compound & system & method & remark & vacuum-referenced Si 2p3/2 binding-energy shift (work function of the adsorbate-free surface added) vs. gas-phase SiH2Cl2 (Si bonded to 2 H and 2 Cl) [eV] \\
\hline
clean Co(0001) surface & Si atom (in SiH2; bonded to 2 H, and to 3 Co of the surface) of the adsorbed product of the step SiH2Cl* → SiH2* + Cl* (earlier: SiH2Cl2 dissociates at its bond to Cl), areal coverage of 1.19 per square nanometer & RPBE ΔSCF on r2SCAN+rVV10 geometries & not checked against measurements; the product may have lower forms & -4.65 \\